Simulation summary

Crystal & Space group & System & Method & Remark & Conduction band minimum below the vacuum level [eV] \\
\hline
NaHgPS4 & I-4 & (100) surface, 9.5 Å film & DFT-LDA & doubtful: the cells may differ in a second way, such as a distortion that only some of them made, so their differences needn't come from the stated change & 3.31 \\
W2Mo3S4Se6 & Cm & sheet, 1 layer & r2SCAN+D3(BJ) & - & 4.01 \\
RbNaHg2Br6 & R-3 & (11-20) surface, 3.6 Å film & PBEsol+D3 & doubtful: the cells may differ in a second way, such as a distortion that only some of them made, so their differences needn't come from the stated change & 3.27 \\
Ba2HfSe4 & I4/mmm & (100) surface, 12.8 Å film & r2SCAN meta-GGA & - & 3.57 \\
Sr2MgBi2 & Cmc21 & (110) surface, 4.7 Å film & DFT (PBEsol) & - & 2.78 \\
GeS2(0 1 0) & Fdd2 & slab thickness = 20.7 Å & HISS & - & 4.17 \\
RbO4Br(1 0 0) & Pnma & slab thickness = 4.7 Å & r2SCAN meta-GGA & - & 3.20 \\
BiYO3(10-11) & R-3 & slab thickness = 9.8 Å & HSE06 hybrid DFT & - & 2.48 \\
BiIrO4 & - & (001)-cut slab, roughly 7 angstroms thick, using the ordered phase's crystallographic axes, outermost bismuth atoms replaced by phosphorus & HSE06 hybrid DFT & - & 7.07 \\
ZnGePAs(0 1 0) & Cc & slab thickness = 15.7 Å & DFT (PBEsol) & - & 4.61 \\
CaSrSi4(11-20) & P-3m1 & slab thickness = 3.9 Å & BEEF-vdW & - & 3.97 \\
ScSeS(1 0 0) & P-1 & slab thickness = 11.2 Å & HISS & doubtful: the k-mesh, or the interpolation on it, may be too coarse & 3.65 \\